A7 antimony, substitutional Pb impurity, sublattice concentration 1/32 / LAK (remark: doubtful: it includes the strain energy of another functional's geometry) / substitution energy: 0.14 eV